First-principles data

Compound, Method, Remark, "dTS(ad–Zr), shortest, lowest-barrier hop [Å]", "Adatom z coordinate at the saddle point of the easiest hop, with the clean surface's topmost atom at z = 0 [Å]", Bader charge at the transition state of the lowest-barrier hop [e], Magnitude of the adatom's Hirshfeld magnetic moment (spin only) at the easiest hop's transition state [Bohr magnetons]
single Ag atom adsorbed on clean ZrN(100), r2SCAN+rVV10, the program warned about an electronic state, 2.84, 2.64, -0.58, 0.00